{"formula": "tungsten", "sg": "Im3̄m", "case": "ordered alloy formed by replacing 1 out of every 16 W atoms with Sc, neutral W15Sc cell of symmetry Pm-3m, in tension along [100], other stresses relaxed", "xc": "DFT (PBEsol)", "true tensile stress σ at ε = 15% [GPa]": 29.5, "true tensile stress σ at ε = 17.5% [GPa]": 28.8}
{"formula": "titanium diboride", "sg": "P6/mmm", "case": "AlB2-type structure, in tension along [0001], other stresses relaxed", "xc": "RPBE", "true tensile stress σ at ε = 15% [GPa]": 43.9, "true tensile stress σ at ε = 17.5% [GPa]": 47.9, "true tensile stress σ at ε = 20% [GPa]": 51.0, "true tensile stress σ at ε = 22.5% [GPa]": 53.6, "true tensile stress σ at ε = 25% [GPa]": 55.6}
{"formula": "zinc sulfide", "sg": "F4̄3m", "case": "in tension along [100], other stresses relaxed", "xc": "DFT (PBEsol)", "remark": "past the first instability in r2SCAN", "true tensile stress σ at ε = 47.5% [GPa]": 30.2, "true tensile stress σ at ε = 50% [GPa]": 30.0, "true tensile stress σ at ε = 52.5% [GPa]": 29.0}
{"formula": "molybdenum", "sg": "Im3̄m", "case": "ordered alloy formed by replacing 1 out of every 16 Mo atoms with Bi, neutral Mo15Bi cell of symmetry Pm-3m, in tension along [100], other stresses relaxed", "xc": "RPBE", "true tensile stress σ at ε = 15% [GPa]": 18.5, "true tensile stress σ at ε = 17.5% [GPa]": 16.7}
{"formula": "indium oxide", "sg": "Ia3̄", "case": "bixbyite-type structure, in tension along [111], other stresses relaxed", "xc": "DFT (PBEsol)", "true tensile stress σ at ε = 1% [GPa]": 1.59, "true tensile stress σ at ε = 2.5% [GPa]": 3.93, "true tensile stress σ at ε = 5% [GPa]": 7.48, "true tensile stress σ at ε = 7.5% [GPa]": 10.5, "true tensile stress σ at ε = 10% [GPa]": 12.8, "true tensile stress σ at ε = 12.5% [GPa]": 13.9}
{"formula": "germanium", "sg": "Fd3̄m", "case": "ordered alloy formed by replacing 1 out of every 16 Ge atoms with C, neutral Ge15C cell of symmetry F-43m, in tension along [111], other stresses relaxed", "xc": "DFT (PBEsol)", "true tensile stress σ at ε = 22.5% [GPa]": 10.4}
{"formula": "ruthenium", "sg": "P6₃/mmc", "case": "ordered alloy formed by replacing 1 out of every 16 Ru atoms with Pt, neutral Ru15Pt cell of symmetry P-6m2, in tension along [0001], other stresses relaxed", "xc": "r2SCAN meta-GGA", "true tensile stress σ at ε = 12.5% [GPa]": 37.7, "true tensile stress σ at ε = 15% [GPa]": 37.5}
{"formula": "zirconium carbide", "sg": "Fm3̄m", "case": "in tension along [110], other stresses relaxed", "xc": "DFT (PBEsol)", "true tensile stress σ at ε = 1% [GPa]": 3.89, "true tensile stress σ at ε = 2.5% [GPa]": 9.50, "true tensile stress σ at ε = 5% [GPa]": 18.1, "true tensile stress σ at ε = 7.5% [GPa]": 25.7, "true tensile stress σ at ε = 10% [GPa]": 32.3, "true tensile stress σ at ε = 12.5% [GPa]": 37.9}
{"formula": "P", "sg": "Cmce", "case": "black-phosphorus-type structure, axes a < c < b, in tension along [100], other stresses relaxed", "xc": "rev-vdW-DF2", "remark": "past the first instability in r2SCAN+rVV10", "true tensile stress σ at ε = 22.5% [GPa]": 17.4, "true tensile stress σ at ε = 23.6% [GPa]": 17.5, "true tensile stress σ at ε = 25% [GPa]": 17.3, "true tensile stress σ at ε = 27.5% [GPa]": 17.2, "true tensile stress σ at ε = 30% [GPa]": 16.8}
{"formula": "ZrN", "sg": "Fm-3m", "case": "under a constant hydrostatic pressure of 8 GPa, in tension along [111], other stresses relaxed, stress and strain counted from the hydrostatic state", "xc": "DFT (PBEsol)", "true tensile stress σ at ε = 1% [GPa]": 3.35, "true tensile stress σ at ε = 2.5% [GPa]": 8.43, "true tensile stress σ at ε = 5% [GPa]": 16.8, "true tensile stress σ at ε = 7.5% [GPa]": 25.4, "true tensile stress σ at ε = 10% [GPa]": 33.9, "true tensile stress σ at ε = 12.5% [GPa]": 42.2}
{"formula": "Rh₂Si", "sg": "Pnma", "case": "Co2Si-type structure, axes b < a < c, in tension along [010], other stresses relaxed", "xc": "r2SCAN meta-GGA", "true tensile stress σ at ε = 1% [GPa]": 2.21, "true tensile stress σ at ε = 2.5% [GPa]": 5.40, "true tensile stress σ at ε = 5% [GPa]": 10.2, "true tensile stress σ at ε = 7.5% [GPa]": 13.8, "true tensile stress σ at ε = 10% [GPa]": 16.4}
{"formula": "strontium fluoride", "sg": "Fm3̄m", "case": "fluorite-type structure, in tension along [110], other stresses relaxed", "xc": "RPBE", "remark": "past the first instability in r2SCAN", "true tensile stress σ at ε = 30% [GPa]": 6.75}
{"formula": "HfSi2", "sg": "Cmcm", "case": "C49 structure, axes c < a < b, in tension along [010], other stresses relaxed", "xc": "DFT (PBEsol)", "true tensile stress σ at ε = 1% [GPa]": 1.57, "true tensile stress σ at ε = 2.5% [GPa]": 3.76, "true tensile stress σ at ε = 5% [GPa]": 7.18, "true tensile stress σ at ε = 7.5% [GPa]": 10.2, "true tensile stress σ at ε = 10% [GPa]": 12.8, "true tensile stress σ at ε = 12.5% [GPa]": 15.1}
{"formula": "gallium oxide", "sg": "R3̄c", "case": "corundum-type structure, in tension along [0001], other stresses relaxed", "xc": "r2SCAN meta-GGA", "true tensile stress σ at ε = 1% [GPa]": 3.17, "true tensile stress σ at ε = 2.5% [GPa]": 7.69, "true tensile stress σ at ε = 5% [GPa]": 15.3, "true tensile stress σ at ε = 7.5% [GPa]": 22.8, "true tensile stress σ at ε = 10% [GPa]": 30.1}
{"formula": "platinum silicide", "sg": "Pnma", "case": "MnP-type structure, axes b < a < c, in tension along [100], other stresses relaxed", "xc": "DFT (PBEsol)", "remark": "in r2SCAN the structure is unstable, or nearly so, even before it's strained", "true tensile stress σ at ε = 1% [GPa]": 1.90, "true tensile stress σ at ε = 2.5% [GPa]": 4.44, "true tensile stress σ at ε = 5% [GPa]": 7.33, "true tensile stress σ at ε = 7.5% [GPa]": 9.17, "true tensile stress σ at ε = 10% [GPa]": 10.5, "true tensile stress σ at ε = 12.5% [GPa]": 11.6}
{"formula": "germanium nitride", "sg": "P6₃/m", "case": "β-Si3N4-type structure, in tension along [2-1-10], other stresses relaxed", "xc": "RPBE", "true tensile stress σ at ε = 1% [GPa]": 2.06, "true tensile stress σ at ε = 2.5% [GPa]": 5.15, "true tensile stress σ at ε = 5% [GPa]": 10.4, "true tensile stress σ at ε = 7.5% [GPa]": 15.5, "true tensile stress σ at ε = 10% [GPa]": 20.4, "true tensile stress σ at ε = 12.5% [GPa]": 24.7}